Computed values

MgSiSb2 (P4/mmm) by MACE-MPA-0 (machine-learned potential) (remark: doubtful: it relaxed to a cell whose proportions differ from the given one's by over 8%) => formation energy 0.20 eV per atom
GaBNAs (P-6m2) by r2SCAN+D4 => formation energy 0.08 eV per atom